First-principles data

| formula | space group | system | method | remark | result |
|---|---|---|---|---|---|
| the reaction SiH4* → SiH3* + H* on Ru(10-15) | - | - | harmonic transition-state theory on r2SCAN+rVV10//rev-vdW-DF2 | the same calculation in rev-vdW-DF2 missed its lab check on barriers; it probably has a faster way to split; no saddle, as the path falls straight to the products; a reactant or product has no intact minimum | log₁₀(k_−1/s⁻¹), reverse step, per site with θ = 1 for each reacting adsorbate, T = 300 °C 10.3 |
| In-Ga-Zn oxide (amorphous, 2:1:1 metal atomic ratio) | - | O atom (bonded to 3 In and 1 Ga; to 2 In, 1 Ga and 1 Zn without the defect; 2.55 Å from the defect) at an O vacancy holding two H (charge 0; as two H on metals; the missing O was bonded to 3 In and 1 Zn; nearest metals In at 2.0 Å, In at 2.2 Å, In at 2.3 Å, Zn at 3.1 Å and Ga at 3.6 Å) | r2SCAN meta-GGA | not checked against measurements; a learned potential made the glass; with the core hole its sign may differ | O 1s binding energy shift in the initial-state approximation, relative to the O mean in the pristine film 0.01 eV; defect-induced initial-state shift in the O 1s binding energy of the same atom -0.37 eV |
| polar orthorhombic (Pca21) Hf0.5Zr0.5O2 with Y on 6.25% of the cation sites, Ge on 3.12% of the cation sites and compensating vacancies on 1.56% of the O sites | - | stress-free, one quasi-random Zr15Hf14Y2GeO63 cell, uniform polarization reversal with the polar and spacer layers swapping roles | r2SCAN meta-GGA | not checked against measurements | polarization switching barrier 38.0 meV per formula unit; reaction energy of polarization switching, E_final − E_initial, without dopant rearrangement 22.0 meV per formula unit; spontaneous polarisation along c, taken as half the switched charge 44.2 μC/cm2 |
| Si0.5Ge0.5(100)-2×1 with 1 ML of H (one on every dimer atom) | - | - | r2SCAN ΔSCF on r2SCAN+rVV10 geometries | one random arrangement of the alloy | binding energy Eb of the 2p3/2 level of interior silicon approximately 4 Å deep (with respect to the vacuum level, aligned to one measured peak) 103.95 eV |
| AlN(0001) with 75% of the surface Al atoms bearing NH2 and 25% bearing NH3 | - | reaction N-H* + SiMe3(NMe2) → N-SiMe3* + HNMe2 (SiMe3(NMe2) = (dimethylamino)trimethylsilane), 1.00 nm² supercell | optB88-vdW//r2SCAN+rVV10 | not checked against measurements; the polar slab has an unscreened field | reaction energy from the separated reactants to the adsorbed products 0.04 eV; ΔE_rxn (separated reactants → separated products) 0.61 eV; desorption energy E_des of the gas-phase product 0.56 eV |
| epsilon-SnCu3 | Pmmn | in the setting with a < b | r2SCAN + SOC + Boltzmann transport | the same calculation in r2SCAN missed its lab check | ρa(295 K), phonon-limited 5.48 μΩ-cm; electrical resistivity due to phonon scattering at 295 K, current along b 6.34 μΩ-cm; ρc(295 K), phonon-limited 7.05 μΩ-cm; direction-averaged phonon-limited resistivity at 295 K 6.22 μΩ-cm |
| the reaction SiH3I* → SiH3* + I* on Si-terminated TaSi2(10-12) | - | - | r2SCAN+rVV10//rev-vdW-DF2 | not checked against measurements; the surface itself rearranges | surface reaction energy ΔE, each adsorbate in its own cell -1.58 eV |
| a-HfO2/a-SiO2 capacitor with TiN(001) top and bottom electrodes and an extra 1.7 O atoms per nm² | - | O atom (bonded to 2 Hf at 2.03 to 2.13 Å and 1 Ti at 2.08 Å; 2.8 Å from the defect's centre; 2.1 Å into the amorphous HfO2 from the electrode's outer plane) at an O vacancy (2.1 Å into the amorphous HfO2 from the electrode's outer plane) in a stack | PBEsol ΔSCF on r2SCAN geometries | atoms' shifts narrowly missed their lab check; one small model of the interface; includes a wider rearrangement of the stack; atoms move off their sites; the oxide's binding energies are probably too high | O 1s core-level binding energy referenced to EF and calibrated against one experimental peak 530.52 eV |
| the gas-phase dissociation V(CF3)Cl3 → V(CF3)Cl2 + Cl | - | - | B2GP-PLYP-D3(BJ)//ωB97X-D3(BJ) | not checked against measurements | bond strength (BDE, 0 K) 3.56 eV |
| gas-phase PH3 elimination from AuCl(PH3)⁻ yielding AuCl⁻ | - | - | ωB97M-V//ωB97X-D3(BJ) | not checked against measurements; the ion may have a lower form | ΔE_diss(0 K) 0.47 eV |
| low-density a-InGaZnO4 (ρ = 5.53 g/cm³) | - | O atom (bonded to 1 In, 1 Ga and 1 Zn; 3.36 Å from the defect) at interstitial H (charge -1; as a hydroxyl; nearest metals Zn at 2.6 Å, In at 2.8 Å, Ga at 2.9 Å, Ga at 2.9 Å and In at 3.1 Å) | r2SCAN meta-GGA | such values missed their lab check; a learned potential made the glass; it may ionize in a larger cell; metals trap two of the electrons, and in HSE06 such forms are almost never as stable as charge +1 | ¹⁷O quadrupolar coupling constant C_Q 5.75 MHz; η (EFG) 0.30 |
| the aqueous cleavage of the Si-O bond of Si(OH)F2-OSiH3 (a cluster model of SiO2) by HF2⁻ | - | 2 further explicit waters, etchant at 1 mol/L, associative path | DLPNO-CCSD(T)/CBS//B3LYP-D4 plus ωB97M-V/SMD solvation | this method missed its lab check | Gibbs free energy change for forming the third intermediate (adduct) from the isolated reactants at 25 °C 3.0 kJ mol⁻¹; ΔG(isolated reactants → Si–O cleavage TS4) at 25 °C 2.3 kJ mol⁻¹; G_rel of the product complex (25 °C, reference: infinitely separated reactants) -18.9 kJ mol⁻¹ |
| 3-layer stack of BN in Ab Ca Ab stacking | - | stacking sequence read from the bottom up, capital letters denote anions | DFT-LDA | not checked against measurements | lattice const. (fixed to the 1L value) 2.489 Å; electrostatic potential difference (vacuum above minus vacuum below) 0.0 mV; OOP 2D polarization (positive when pointing up) 0.000 pC/m |
| amorphous Ga-Zn oxide (Ga:Zn = 1:2) | - | O atom (bonded to 3 Zn; 3.13 Å from the defect) at interstitial H (charge -1; as H on metal; nearest metals Ga at 1.6 Å, Zn at 1.8 Å, Zn at 2.8 Å, Ga at 2.9 Å and Ga at 2.9 Å) | HSE06 on r2SCAN geometries | such values missed their lab check; a learned potential made the glass; usually not the lowest form at this charge | ¹⁷O quadrupolar coupling constant C_Q 2.95 MHz |
| the gas-phase dissociative electron attachment e⁻ + Ta(NtBu) → Ta + NtBu⁻ | - | - | B2GP-PLYP-D3(BJ)//ωB97X-D3(BJ) | not checked against measurements; an atom's spin-orbit lowering may be too small | thermochemical threshold at 0 K 5.80 eV |
| m-HfO2(010) between two W(110) contacts (5.6 extra O/nm²) | - | W atom (bonded to 2 O at 2.04 to 2.21 Å, 1 N at 2.14 Å and 6 W at 2.69 to 3.25 Å; bonded to the added N; in the electrode's outer plane) at N on O's site (1.7 Å into the monoclinic HfO2(010) from the electrode's outer plane) in a stack | LAK ΔSCF on r2SCAN geometries | atoms' shifts narrowly missed their lab check; one small model of the interface | W 4f core-level shift (CLS) referenced to the same atom in the defect-free cell 0.09 eV |
| manganese atom replacing tungsten next to a missing selenium atom in a free-standing 2H-WSe2 monolayer | - | - | r2SCAN+rVV10 | - | stable charge state at midgap Fermi level 0.00 e |
| t-phase Hf0.5Zr0.5O2 (P42/nmc) with 3.12% Mg (cation-site basis) and 1.56% compensating O vacancies (O-site basis) | - | epitaxially strained to the (001) plane of the polar phase at -2% biaxial strain, in its own lowest-energy orientation, single Zr16Hf15MgO63 SQS | r2SCAN+rVV10 | this method missed its lab check | average clamped static dielectric constant 50.1; out-of-plane static permittivity at constant strain, with the four-fold axis perpendicular to the film 18.5; smallest eigenvalue of the static εr tensor at zero strain change 18.4; intermediate principal clamped static permittivity ε^S 54.4; highest principal static relative permittivity at constant strain 77.4 |
| germanium | - | Mo_Ge center, charge state 0, 2 unpaired spins, defect concentration 1e20 cm⁻³ | PBEsol (partly with r2SCAN force constants) + T-matrix and Boltzmann transport | the same calculation in r2SCAN missed its lab check; leaves out scattering by the defect's spin or reorientation; from a small supercell, whose images affect the defect strongly; the host's gap nearly or wholly closes in this functional | lattice thermal conductivity κL at 300 K in the mass-only approximation for defect scattering 48.3 W/(m K); lattice thermal conductivity κL at 300 K including only the force-constant perturbation of the defect 31.7 W/(m K) |
| bare (0001) surface of α-Al2O3 | - | surface Al atom (bonded to 3 O, and to F of the adsorbate; 0.2 Å above the adsorbate-free surface's top heavy atom) beside reacted SiMe3F (split into C2H6FSi (on Al and O) and CH3 (on Al)), 0.73 nm⁻² coverage | r2SCAN ΔSCF on r2SCAN+rVV10 geometries | its lab check passed, but had no case like this; other products may be lower | ΔBE(Al 2p3/2) vs. the substrate peak 0.28 eV; initial-state Al 2p3/2 chemical shift referenced to the substrate signal -0.20 eV; Al 2p3/2 core-level shift from the substrate line (final-state part only) 0.48 eV |
| Si(001)-supported HfO2/SiO2 containing La dopants | - | O atom (bonded to 2 Si at 1.65 to 1.66 Å with an angle of 140°; 1.7 Å from the defect's centre; at the Si/SiO2 interface at the channel's lower face) at a Si dangling bond (backed by two Si and one O) (charge 0; spin moment 1 μB; 0.4 Å into the Si from the Si/SiO2 interface at the channel's lower face) in a stack | r2SCAN ΔSCF on HSE06 geometries | atoms' shifts narrowly missed their lab check; one small model of the interface; the mean of any spin-split line | ΔEB(O 1s) relative to the average inside the defect-free amorphous SiO2 on the upper channel surface -1.30 eV |
| amorphous silicon nitride with 20 at.% incorporated H (SiN:H, simulated as Si44N62H26) | - | reaction Si-N + NH3 → Si-NH2 + H-N of one molecule with one Si-N bond, one 1.78 Å bond picked for low TS energy and forming Si–N–Si angles of 107° and 120°, with 1 H and 3 N on the attacked Si and 3 Si on the leaving N | r2SCAN+rVV10 | this method missed its lab check on reaction energies; the glass is a bond-switching model | free energy change of the reaction at 25 °C with every gaseous species at 1 bar -0.22 eV; free energy change of the reaction at 400 °C with every gaseous species at 1 bar 0.39 eV; free energy change of the reaction at 900 °C with every gaseous species at 1 bar 1.16 eV |
| dissociation of adsorbed cyclo[CH(SiCl)CHCHCHCH] into adsorbed Cp and SiCl on Si-terminated PtSi(011) (lattice parameters b < a < c) | - | - | r2SCAN+rVV10//rev-vdW-DF2 | not checked against measurements | surface reaction energy ΔE, each adsorbate in its own cell 0.42 eV |
| gas-phase reaction SnH2(PMe3) → SnH2 + PMe3 | - | - | a collision-limit estimate on CCSD(T)//PBE0-D3(BJ) | not checked against measurements | upper limit of log10 k∞ (k∞ in s⁻¹) at 200 °C 4.7; upper limit of log10 k∞ (k∞ in s⁻¹) at 300 °C 6.8; upper limit of log10 k∞ (k∞ in s⁻¹) at 400 °C 8.3 |
| amorphous Si3N4 with surface densities of 4.3 NH2 and 4.3 NH per nm² | - | MoCl5 adsorbed on a full inhibitor layer of benzotriazole (bound by benzotriazole + NH2* → C6H4N3* + NH3; 3.4 per nm²), 1.16 nm² supercell | transition-state theory on r2SCAN+rVV10 | not checked against measurements; one patch of a glass that a learned potential made; the slab has a lower form; with estimated vibrations | Arrhenius E_des for intact molecular desorption at 400 °C 0.57 eV; log10 of the prefactor of molecular desorption in s⁻¹ at 400 °C 16.5; log10 k_des (k_des in s⁻¹) for desorption of the intact molecule at 250 °C 11.0; log10 k_des (k_des in s⁻¹) for desorption of the intact molecule at 400 °C 12.3; log10 k_des (k_des in s⁻¹) for desorption of the intact molecule at 550 °C 13.0 |
| Si(111) with a full layer of H, one on each top Si atom | - | etch step (*Si)2Si(OH)2 + H2O2(g) → (*Si)Si(OH)3 + *Si(OH) (H2O2 breaking the Si-Si back bond; once the site has reacted with 1 H2O), 1.15 nm² surface cell | rev-vdW-DF2//r2SCAN+rVV10 | not checked against measurements | reaction energy ΔEr from the isolated reactants to the product -4.30 eV |
| zinc-blende silicon carbide | - | Si_i center, 3C polytype, charge +1, spin 1/2, about Cs symmetry, nucleus: C with 4 Si at 1.75 to 1.93 Å, 1.75 Å from the atom with the most spin | HSE06 hybrid DFT | this charge is never the stable one; the state is in doubt | ¹³C hyperfine tensor eigenvalue with the smallest absolute value 12.2 MHz; intermediate-magnitude principal value of the ¹³C hyperfine tensor 12.4 MHz; principal ¹³C hyperfine coupling constant of largest magnitude 20.8 MHz; core polarisation term of the ¹³C isotropic HFCC -1.82 MHz |
| silver | - | nickel–vacancy pair moving on the silver sublattice, path: the lowest for long-range travel | r2SCAN meta-GGA | a rival form or path lies close; the same calculation in PBEsol missed its lab check | pressure derivative of the migration barrier, dE_m/dP 5.3 Å3; rate of change of the diffusion barrier with equibiaxial tensile strain in the (111) plane, lowest value over orientations -45 meV/%; highest slope of migration energy vs. tensile biaxial strain in the (111) plane among hop orientations -30 meV/%; lower limit over orientations of the slope of hopping barrier versus tensile strain, uniaxial loading along [100] -46 meV/%; (∂Em/∂ε)_max over orientations, uniaxial stress along [100], tension positive 16 meV/% |
| the gas-phase dissociative electron attachment e⁻ + hmds → (CH3)3SiN + SiMe3⁻ | - | parent molecule: bis(trimethylsilyl)aminyl radical | r2SCAN-D4//ωB97X-D3(BJ) | not checked against measurements | thermochemical threshold at 0 K 3.59 eV |
| electron-induced cleavage of a free CF3CH2CH3 molecule into neutral CF3, the C2H5⁺ fragment ion and 2 outgoing electrons | - | parent molecule: 1,1,1-trifluoropropane | ωB97M-V//ωB97X-D3(BJ) | - | thermochemical threshold at 0 K 12.36 eV |
| fivefold-coordinated site on the α-AlF3 (01-12) surface | - | reaction AlH2* + F* + SiH4(g) → AlH3* + SiH3F(g) at a top Al atom (originally bonded to 5 F), 1.92 nm² surface cell | RPBE//r2SCAN+rVV10 | not checked against measurements | reaction energy of ligand uptake 0.89 eV |
| gas-phase dipolar dissociation e⁻ + Mo(C2H4)(CO)4 → Mo(C2H4)(CO)3⁻ + CO⁺ + e⁻ | - | - | B2GP-PLYP-D3(BJ)//ωB97X-D3(BJ) | not checked against measurements | thermochemical threshold at 0 K 14.12 eV |